rev-vdW-DF2 gives the reaction Ru(acac)2(CO)2(g) + 2 SiH4(g) → Ru(s) + 2 SiH3OC(CH3)(CHC(CH3)(O))(g) + CHCOH(g) + 1/2 O2(g) (acac: acetylacetonate) (remark: this method missed its lab check, putting depositions too far uphill) a ZPE-uncorrected reaction energy (electronic energies only) of 3.81 eV, a ΔG at 200 °C with each gas at 1 bar of 3.27 eV, a ΔG at 300 °C with each gas at 1 bar of 3.14 eV and a ΔG at 400 °C with each gas at 1 bar of 3.00 eV.